{"formula": "HfTi₂Al₂", "case": "(100) thin film, ca. 7 Å thick, in the ordered crystal's own setting", "xc": "r2SCAN", "D(E) averaged from about 0.2 eV below to about 0.2 eV above E_F [states/eV per atom]": 1.054}
{"formula": "ordered Ba₀.₅Ca₀.₅AgZn", "sg": "#164", "xc": "HSE06", "D(E) averaged from about 0.2 eV below to about 0.2 eV above E_F [states/eV per atom]": 0.517}
{"formula": "Fe₂Ni₃Cu (1 1 0) surface", "sg": "#123", "case": "7.0 Å slab", "xc": "PBEsol", "D(E) averaged from about 0.2 eV below to about 0.2 eV above E_F [states/eV per atom]": 1.034, "spin polarization around the Fermi energy [%]": -63.15, "maximum site-projected spin moment [μ_B]": 2.936}
{"formula": "Sc2PTe2", "sg": "R-3m", "case": "sheet, 1 layer", "xc": "vdW-DF-C09", "D(E) averaged from about 0.2 eV below to about 0.2 eV above E_F [states/eV per atom]": 0.511}
{"formula": "CaIr₂Zn₄ (1 0 1) surface", "sg": "#139", "case": "8.2 Å slab", "xc": "r²SCAN+SOC", "D(E) averaged from about 0.2 eV below to about 0.2 eV above E_F [states/eV per atom]": 0.588}
{"formula": "Sr₂AuIn₃ (0 1 0) surface", "sg": "#8", "case": "4.9 Å slab", "xc": "r²SCAN+SOC", "D(E) averaged from about 0.2 eV below to about 0.2 eV above E_F [states/eV per atom]": 0.714}
{"formula": "YScZnIn (1 1 0) surface", "sg": "#216", "case": "7.5 Å slab", "xc": "HSE06", "D(E) averaged from about 0.2 eV below to about 0.2 eV above E_F [states/eV per atom]": 0.711}
{"formula": "Au₆Ag₅Sn (0 1 0) surface", "sg": "#12", "case": "4.4 Å slab", "xc": "HSE06", "remark": "doubtful", "D(E) averaged from about 0.2 eV below to about 0.2 eV above E_F [states/eV per atom]": 0.321}
{"formula": "Ti₆MoCu (1 0 0) surface", "sg": "#139", "case": "10.7 Å slab", "xc": "r²SCAN+SOC", "D(E) averaged from about 0.2 eV below to about 0.2 eV above E_F [states/eV per atom]": 1.114}
{"formula": "Ti3InS6", "sg": "R-3", "case": "(11-20) surface, 11.6 Å film", "xc": "r2SCAN", "D(E) averaged from about 0.2 eV below to about 0.2 eV above E_F [states/eV per atom]": 0.396}
{"formula": "Ba₃Al₂GeSi", "case": "(100) thin film, around 11 Å in thickness, indices relative to the ordered structure's axes, outermost Al exchanged for Mg", "xc": "HSE06", "D(E) averaged from about 0.2 eV below to about 0.2 eV above E_F [states/eV per atom]": 0.516}
{"formula": "Hf₃C₂N (10-10) surface", "sg": "#164", "case": "11.2 Å slab", "xc": "vdW-DF-cx", "D(E) averaged from about 0.2 eV below to about 0.2 eV above E_F [states/eV per atom]": 0.366}
{"formula": "V₃Mo (0 1 0) surface", "sg": "#63", "case": "8.4 Å slab", "xc": "EV93", "D(E) averaged from about 0.2 eV below to about 0.2 eV above E_F [states/eV per atom]": 1.307}
{"formula": "NiAgAl₃ (11-20) surface", "sg": "#160", "case": "8.5 Å slab", "xc": "r2SCAN", "D(E) averaged from about 0.2 eV below to about 0.2 eV above E_F [states/eV per atom]": 0.476}
{"formula": "Ca₃Mg₄Y₂", "sg": "#164", "xc": "PBEsol", "D(E) averaged from about 0.2 eV below to about 0.2 eV above E_F [states/eV per atom]": 1.019, "Voigt–Reuss–Hill shear modulus [GPa]": 16.49, "Young's modulus (Voigt–Reuss–Hill average) [GPa]": 42.17, "second-order elastic constant C11 [GPa]": 62.66, "second-order elastic constant C12 [GPa]": 18.30, "second-order elastic constant C13 [GPa]": 14.67}
{"formula": "Hf₆MnZn₅ (0 0 1) surface", "sg": "#71", "case": "20.5 Å slab", "xc": "HISS", "D(E) averaged from about 0.2 eV below to about 0.2 eV above E_F [states/eV per atom]": 0.438}
{"formula": "Pd₂AuSn₄", "sg": "#166", "xc": "PBEsol", "D(E) averaged from about 0.2 eV below to about 0.2 eV above E_F [states/eV per atom]": 0.342, "Voigt–Reuss–Hill shear modulus [GPa]": 27.41, "Young's modulus (Voigt–Reuss–Hill average) [GPa]": 75.25, "second-order elastic constant C11 [GPa]": 126.7, "second-order elastic constant C12 [GPa]": 88.05, "second-order elastic constant C13 [GPa]": 73.07}
{"formula": "ordered Hf₂In₀.₅Ga₀.₅N (11-20) surface", "sg": "#187", "case": "4.8 Å slab", "xc": "HSE06", "D(E) averaged from about 0.2 eV below to about 0.2 eV above E_F [states/eV per atom]": 0.489}
{"formula": "Y₄NbN₅", "sg": "#79", "xc": "TASK", "D(E) averaged from about 0.2 eV below to about 0.2 eV above E_F [states/eV per atom]": 0.279}
{"formula": "MoMn₂Al", "case": "(110) thin film, thickness ~8 Å, In replacing the outermost Al atoms", "xc": "LDA", "D(E) averaged from about 0.2 eV below to about 0.2 eV above E_F [states/eV per atom]": 0.872, "spin polarization around the Fermi energy [%]": -33.47, "maximum site-projected spin moment [μ_B]": 1.708}
{"formula": "ZrAu₂Al₂ (1 0 0) surface", "sg": "#129", "case": "8.1 Å slab", "xc": "LDA", "D(E) averaged from about 0.2 eV below to about 0.2 eV above E_F [states/eV per atom]": 0.653}
{"formula": "Ti₂Sn (0 0 1) surface", "sg": "#139", "case": "18.0 Å slab", "xc": "HSE06", "D(E) averaged from about 0.2 eV below to about 0.2 eV above E_F [states/eV per atom]": 0.772}
{"formula": "Ti₂GaGe₃", "sg": "#38", "xc": "OFR2", "D(E) averaged from about 0.2 eV below to about 0.2 eV above E_F [states/eV per atom]": 0.329}
{"formula": "CoCu₄", "case": "(0001) thin film, t_film ≈ 10 Å, surface ∥ parent {111}_cubic, outermost Cu → Ag", "xc": "WC", "D(E) averaged from about 0.2 eV below to about 0.2 eV above E_F [states/eV per atom]": 0.551, "spin polarization around the Fermi energy [%]": -44.37, "maximum site-projected spin moment [μ_B]": 1.654}
{"formula": "Ba2MgAu", "case": "(110) film, about 8 Å thick (on the ordered crystal's own axes), with Ni for the outermost Au", "xc": "HSE03", "D(E) averaged from about 0.2 eV below to about 0.2 eV above E_F [states/eV per atom]": 0.959}
{"formula": "ScZrTi₂P₂ (1 0 0) surface", "sg": "#107", "case": "5.5 Å slab", "xc": "PBEsol", "D(E) averaged from about 0.2 eV below to about 0.2 eV above E_F [states/eV per atom]": 1.343}
{"formula": "Hf₂Pt₃ (0 0 1) surface", "sg": "#139", "case": "21.8 Å slab", "xc": "r2SCAN", "D(E) averaged from about 0.2 eV below to about 0.2 eV above E_F [states/eV per atom]": 0.618}
{"formula": "YScAuAg (1 1 0) surface", "sg": "#99", "case": "4.9 Å slab", "xc": "TM", "D(E) averaged from about 0.2 eV below to about 0.2 eV above E_F [states/eV per atom]": 0.938}
{"formula": "ordered Hf₀.₅Zr₀.₅Ag (1 1 0) surface", "sg": "#99", "case": "7.3 Å slab", "xc": "HSE06", "D(E) averaged from about 0.2 eV below to about 0.2 eV above E_F [states/eV per atom]": 0.631}
{"formula": "HfZrBi (1 1 0) surface", "sg": "#107", "case": "13.2 Å slab", "xc": "TM", "D(E) averaged from about 0.2 eV below to about 0.2 eV above E_F [states/eV per atom]": 1.092}
{"formula": "ScNbP", "sg": "Pnma", "case": "(010) surface, 7.1 Å film", "xc": "HSE06", "D(E) averaged from about 0.2 eV below to about 0.2 eV above E_F [states/eV per atom]": 0.486}
{"formula": "Hf₂Ti₂C₃N", "sg": "#166", "xc": "HISS", "D(E) averaged from about 0.2 eV below to about 0.2 eV above E_F [states/eV per atom]": 0.157}